| Crystal | System | Method | Remark | Result |
|---|---|---|---|---|
| initially bare Si(100), with buckled dimers (p(2×2)), then modified (added F: 16.9 per nm²) | recoil ejection of F from the surface, kick along the outward normal to the F atom, which has 1 F-Si bond to the surface and is outermost, 1.18 nm² cell at 0 K, one trajectory after a recoil of 4.419 eV | r²SCAN molecular dynamics | may be off, as the trajectory didn't conserve energy well | gain in potential energy (at 8.28 fs) 0.87 eV; gain in potential energy (at 18.48 fs) 1.84 eV; gain in potential energy (at 44.38 fs) 2.74 eV; gain in potential energy (at 58.98 fs) 3.40 eV; gain in potential energy (at 129.97 fs) 2.98 eV; gain in potential energy (at 168.86 fs) 3.12 eV |
| hydroxylated m-HfO<sub>2</sub>(-111) (terminal OH 2.3 nm⁻², bridging OH 2.3 nm⁻²) with 4.6 nm⁻² of OH then replaced by Cl | one impact of a neutral 25 eV Ar atom, polar angle 0°, aim 0.1 Å from highest Hf, trajectory clearing Cl at 1.2 Å above the top by 1.97 Å and Hf at 0.3 Å below the top by 0.10 Å, T<sub>slab</sub> = 0 K, depth origin at the host's highest atom, positive downward | r²SCAN molecular dynamics | the total energy wasn't well conserved; one trajectory, not a mean | gain in potential energy (at 1.2 fs) -0.01 eV; gain in potential energy (at 7.1 fs) 0.09 eV; gain in potential energy (at 13 fs) 0.72 eV; gain in potential energy (at 19 fs) 2.50 eV; gain in potential energy (at 25.2 fs) 5.86 eV; gain in potential energy (at 33.4 fs) 18.43 eV |